Computed values

We ran r²SCAN + T-matrix and Boltzmann transport on interstitial Al in zinc-blende GaAs in F-43m (charge +1, no free-carrier scattering) (remark: this method missed its lab check on dopants that give free carriers; the defect's scattering is probably a little low) and found that its threshold defect concentration (lowering the lattice thermal conductivity at 300 K by 10%) is 7e+18 cm⁻³ and its threshold defect concentration (lowering the lattice thermal conductivity at 300 K by 50%) is 1.2e+20 cm⁻³.
When the reaction O-H* + MoO2Cl2 → O-MoOCl2(OH)* at a full inhibitor layer of butylphosphonic acid (bound by BuPO3H2 + OH* → PC4H10O3* + H2O; 4.7 per nm²), less one molecule per cell, on amorphous Ta2O5 with 4.7 OH per nm² (1.27 nm² cell, gas at 10 Pa) is calculated with transition-state theory on r²SCAN+rVV10 (remark: not checked against measurements; a surface atom is drawn up, over an unknown barrier; an unconfirmed saddle; one patch of a glass that a learned potential made; the product can fall back, so it assumes a further step that takes 1 s; the reference layer relaxed to a lower form; the slab has a lower form; with estimated vibrations), the log10 of the net rate per site in s⁻¹, ignoring competing reactions (250 °C) is -14.1, the log10 of the net rate per site in s⁻¹, ignoring competing reactions (400 °C) is -14.1 and the log10 of the net rate per site in s⁻¹, ignoring competing reactions (550 °C) is -14.0.
We ran scalar-relativistic PBE0 on an isolated neutral Cu–Pb atom pair (energies in the center-of-mass system, collision at zero impact parameter, lowest state found) (remark: not checked against measurements) and found that its distance of closest approach (at 1000 eV) is 0.672 Å and its distance of closest approach (at 3000 eV) is 0.4951 Å.
When dissociation of adsorbed CH3CH2CH2 into CH3CH2CH* and H* on Si-terminated t-MoSi2(112) (tetragonal) is calculated with harmonic transition-state theory on optB88-vdW//rev-vdW-DF2 (remark: the same calculation in rev-vdW-DF2 missed its lab check on barriers; the barrier may be too low, as DFT didn't follow the whole path), the log10 of the forward rate constant in s⁻¹ (200 °C) is -1.9, the log10 of the forward rate constant in s⁻¹ (300 °C) is 0.7, the log10 of the forward rate constant in s⁻¹ (400 °C) is 2.5 and the log10 of the backward rate constant in s⁻¹ (300 °C, per site at unit coverages) is 3.6.
When CH2C(C)CO adsorbed on Ru(10-15) is calculated with r²SCAN+rVV10//rev-vdW-DF2 (remark: the same calculation in rev-vdW-DF2 missed its lab check), the formation energy (against CH4(g), H2O(g) and H2(g)) is 3.99 eV.
We ran RPBE on rescaled r²SCAN geometries on a free-standing 0.48 nm diameter [110] nanowire of Au in Fm-3m (3 atoms per repeat, 300 K, current along the wire) (remark: not checked against measurements) and found that its ballistic conductance (Fermi level shifted by -0.2 eV) is 2.89 G₀, its ballistic conductance (Fermi level shifted by -0.1 eV) is 2.99 G₀, its ballistic conductance (Fermi level shifted by +0.1 eV) is 3.00 G₀ and its ballistic conductance (Fermi level shifted by +0.2 eV) is 3.03 G₀.
We ran PBEsol on a rock-salt MgO supercell with 1 of its 16 Mg atoms replaced by Be ((111) film at +1% biaxial strain, space group Cm, pseudocubic axes a ≤ b ≤ c) (remark: the same calculation in r2SCAN+rVV10 missed its lab check; r2SCAN+rVV10 missed a lab check of how strain shifts anatase's soft mode) and found that its soft-mode frequency along a is 361 cm-1, its soft-mode frequency along b is 361 cm-1, its soft-mode frequency along c is 361 cm-1, its soft-mode share of the ionic permittivity along a is 0.16, its soft-mode share of the ionic permittivity along b is 0.16 and its soft-mode share of the ionic permittivity along c is 0.16.
We ran harmonic transition-state theory on RPBE//rev-vdW-DF2 on the elementary step cyclo[C(CH2CH3)(O)CHCHCHCH]* + O* -> cyclo[C(CH2CH3)(O)CHCCHCH]* + OH* on the Rh(211) surface (remark: a lower minimum lies just before the saddle) and found that its log10 of the forward rate constant in s⁻¹ (200 °C, per site at unit coverages) is 2.3, its log10 of the forward rate constant in s⁻¹ (300 °C, per site at unit coverages) is 4.2 and its log10 of the forward rate constant in s⁻¹ (400 °C, per site at unit coverages) is 5.5.